We ran DFT (PBEsol) on caesium hexachlororuthenate(IV) (Fm-3m) and found that its formation energy is -1.34 eV/atom. We ran HSE06 hybrid DFT on F6FrPt (R-3m) (+1% (0001) biaxial strain) (remark: doubtful: the cell isn't fully relaxed; without LO-TO splitting) and found that its highest zone-center phonon frequency is 646 cm-1. We ran MACE-MPA-0 (machine-learned potential) on InRh2Ru (Fm-3m) and found that its formation energy is 0.10 eV/atom. When Al2Co3Cu (P4mm) is calculated with r2SCAN meta-GGA, the calculated band gap is 0.00 eV. We ran r2SCAN meta-GGA on Gd2MnNi2 (Immm) and found that its volume is 19.1 Å³/atom. When AgPdTi4 (Cmmm) is calculated with SevenNet-0 (machine-learned potential), the lowest optical phonon at the zone centre (negative if imaginary) is 44.66 cm⁻¹. We ran r2SCAN meta-GGA on AlHf2Si2 (Immm) (ε_biax = +1.6% in the (010) plane, all other strains zero) and found that its density of states within about 0.2 eV of the Fermi level is 0.404 states/eV per atom, its energy relative to the unstrained cell is 9.466 meV/atom and its mean in-plane stress, positive in tension is 5.457 GPa. We ran PET-OMat-S (machine-learned potential) on Heusler InNi2Ti and found that its lowest optical phonon at the zone centre (negative if imaginary) is 109.9 cm⁻¹. We ran PET-OMAD-S (machine-learned potential) on AlGa4InSb6 (P3m1) and found that its formation energy is -0.10 eV/atom. We ran r2SCAN meta-GGA on NiPdSi2 (Pmn21) and found that its phonon-limited resistivity at 300 K is 13.7 μΩ cm. We ran HSE06 hybrid DFT on ordered MgHf0.5Ti0.5N2 (P2/m) and found that its calculated smallest direct gap is 1.612 eV. We ran HISS+SOC on CdHg3ZnS5 (R3m) and found that its calculated band gap is 1.29 eV. We ran HSE06+D3 on Cl3Te (Cm) and found that its shortest distance from Cl to its first shell of neighbours is 2.365 Å and its longest distance from Cl to its first shell of neighbours is 2.700 Å. When CoPtCu10 (C2/m) (at 3 GPa) is calculated with r2SCAN meta-GGA, the density of states within about 0.4 eV of the Fermi level is 0.337 states/eV per atom, the spin polarisation near the Fermi level is -13.19 % and the largest spin moment on one atom is 1.889 μB. We ran DFT (PBEsol) on ordered Na0.5Li0.5SnI3 (R3) and found that its bulk modulus is 17 GPa. When NPdV2 (P63/mmc) is calculated with mBEEF, the formation energy is -0.77 eV/atom.